Calculated properties

TlNaTeBr4Cl2 (C2), same cell size and shape as KNaTeBr4Cl2 | PBEsol | lowest optical phonon frequency at Γ (imaginary shown as negative): 12.12 cm⁻¹
La2PdIrIn4 (Amm2) | PBEsol | volume: 22.8 Å³/atom
Hf8Pd (I4/mmm) | r2SCAN | volume: 21.3 Å³/atom
potassium lanthanum sulfide (R-3m), +3% strain along the [1-100] axis, no transverse cell relaxation | PBEsol | low-frequency dielectric constant: 13.4
MgCdZnSeS2 (C2) | r2SCAN-L | electron effective mass: 0.19 mₑ
InAl2P3 (P3m1), at 3 GPa | WC | volume: 21.2 Å³/atom
Mg2Ni (I4/mcm) | N12-SX | calculated band gap: 0.00 eV
cadmium metaphosphate (P-31m) | PBEsol | electron effective mass: 0.37 mₑ
Hf2ZrTiS4Se4 (P1) | r2SCAN+rVV10 | volume: 23.1 Å³/atom
LuHTeSe (Pm), same cell size and shape as YHTeSe | rVV10 | lowest optical phonon frequency at Γ (imaginary shown as negative): 24.54 cm⁻¹
AgInS2 (P3m1) | PBEsol | formation energy from the elements: -0.40 eV atom⁻¹
LaAuCu2 (R3m) | BLYP | DOS near E_F (about ±0.2 eV): 0.640 states/eV per atom | mean magnitude of the group velocity on the Fermi surface: 4.309 10⁵ m/s
TiRh4Zn2Ga (P4/mmm) | MS-PBEl | DOS near E_F (about ±0.2 eV): 0.207 states/eV per atom
Y2Sc2O (P4/mmm) | MACE-MPA-0 (machine-learned potential) | stiffness matrix element C44: 66.60 GPa | ν (Hill average): 0.240 | speed of sound (longitudinal, polycrystalline): 5.648 km s⁻¹ | speed of sound (shear waves, polycrystal): 3.302 km s⁻¹ | Debye characteristic temperature from elastic data: 389.7 K
Ge4SSeTe2 (Pm) | LDA | lowest optical phonon frequency at Γ (imaginary shown as negative): 27.00 cm⁻¹
InB4NP4 (R3m) | PBEsol | volume: 12.4 Å³/atom